Computed values

According to PBEsol on HSE06 geometries, Ni replacing Si (Ni_{Si}) in sinoite (Si2N2O) (charge 0, spin 2, about C1 symmetry, nucleus: Ni with 1 O at 1.77 Å and 3 N at 1.84 to 1.90 Å, part of the defect and with the most spin) (remark: transition-metal guests' couplings missed their lab check; the orbital term is left out, and may be large) has an axial ⁶¹Ni hyperfine coupling b (A∥ = a + 2b) of 8.29 MHz.
According to PBEsol on HSE06 geometries, Ni replacing Mg (Ni_{Mg}) in B1 MgO (charge 0, spin 1, about Oh symmetry, nucleus: Ni with 6 O at 2.11 Å, part of the defect and with the most spin) (remark: transition-metal guests' couplings missed their lab check; the orbital term is left out, and may be large) has an axial ⁶¹Ni hyperfine coupling b (A∥ = a + 2b) of 0.00 MHz.